Computed values

r²SCAN gives interstitial cadmium (Cd_i) in Zr2BN (Cmcm, orthorhombic) a ΔM_tot of the cell on adding one Cd atom of 0.00 μB.